{"compound": "C vacancy with added 3 H near the interface of SiO2 on the polar faces of 4H-SiC", "system": "3.8 Å into the 4H-SiC from interface 1, the Si face, (0001), of 4H-SiC against SiO2", "method": "TASK", "remark": "one site in one model; a metastable level in HSE06; the same calculation in HSE06 missed its lab check", "position of the +3/+2 charge transition level relative to the valence-band maximum of 4H-SiC [eV]": 0.70}